Calculated properties

Cd2ZnTe2Se (Cmc21) was studied in r2SCAN+rVV10, where its density equals 5.74 g/cm³, its energy above competing phases equals 30 meV/atom and its cohesive energy equals 2.60 eV/atom.

Ga2MgRh (#14) was studied in r2SCAN, where its density equals 6.83 g/cm³, its energy above competing phases equals -53 meV/atom, its cohesive energy equals 3.77 eV/atom and its states at Fermi level equals 0.23 per eV per atom.

Gd2O10Th2U (#12) was studied in r2SCAN, where its density equals 9.58 g/cm³, its energy above competing phases equals 22 meV/atom and its cohesive energy equals 7.44 eV/atom.

CNbTeZr2 (#63) was studied in PBEsol, where its density equals 7.82 g/cm³, its energy above competing phases equals 69 meV/atom and its states at Fermi level equals 0.59 per eV per atom.

Within r2SCAN, Al3GeNi4 (#229) is found to have a density of 6.84 g/cm³, an energy above competing phases of 52 meV/atom, a cohesive energy of 4.67 eV/atom and a states at Fermi level of 0.34 per eV per atom.

Within r2SCAN, LiBeGaAs2 (P-4m2) is found to have a density of 4.42 g/cm³, an energy above competing phases of 102 meV/atom and a cohesive energy of 3.22 eV/atom.

Within r2SCAN, Sb2Si2SrY3Zn2 (#166) is found to have a density of 5.26 g/cm³, an energy above competing phases of 60 meV/atom, a cohesive energy of 4.05 eV/atom and a states at Fermi level of 0.37 per eV per atom.

BMnRh2 (#62) was studied in r2SCAN, where its density equals 9.29 g/cm³, its cohesive energy equals 5.50 eV/atom and its states at Fermi level equals 0.367 per eV per atom.

Within r2SCAN+rVV10, Pt5Te8 (#164) is found to have a density of 10.23 g/cm³, an energy above competing phases of 96 meV/atom, a cohesive energy of 4.22 eV/atom and a states at Fermi level of 0.51 per eV per atom.

Within r2SCAN, Mo3O12Sc2 (#167) is found to have a density of 2.91 g/cm³, an energy above competing phases of -67 meV/atom and a cohesive energy of 6.14 eV/atom.

Within r2SCAN, Ba3(BO3)P (P63/mmc) is found to have a density of 4.65 g/cm³, an energy above competing phases of -34 meV/atom and a cohesive energy of 5.53 eV/atom.

Within r2SCAN, Ga5GeMoSc (#65) is found to have a density of 7.34 g/cm³, an energy above competing phases of 138 meV/atom, a cohesive energy of 3.67 eV/atom and a states at Fermi level of 0.38 per eV per atom.

SbSe2Ta4 (#139) was studied in r2SCAN+D4, where its density equals 12.15 g/cm³, its energy above competing phases equals 315 meV/atom and its states at Fermi level equals 0.90 per eV per atom.

Within r2SCAN, NiIrSn2 (P-3m1) is found to have a density of 11.07 g/cm³, an energy above competing phases of 15 meV/atom, a cohesive energy of 4.82 eV/atom and a states at Fermi level of 0.43 per eV per atom.

AsAuK2Mg (#194) was studied in r2SCAN, where its density equals 3.90 g/cm³, its energy above competing phases equals 122 meV/atom and its cohesive energy equals 2.46 eV/atom.

Au3Hf4Na5O12 (#63) was studied in r2SCAN, where its density equals 8.28 g/cm³, its energy above competing phases equals 41 meV/atom and its cohesive energy equals 5.62 eV/atom.